Calculated properties

Formula; Case; Method; Shortest W–As bond length, q = +1 [Å]; off-center displacement of W (charge state +1) [Å]; Shortest W–As bond length, q = 0 [Å]; off-center displacement of W (charge state 0) [Å]; Shortest W–As bond length, q = -1 [Å]; off-center displacement of W (charge state -1) [Å]
CuAu-I GaAlAs₂; Al-site W, an ordered alloy; DD-RSH-CAM; 2.46; 0.02; 2.44; 0.02; 2.42; 0.03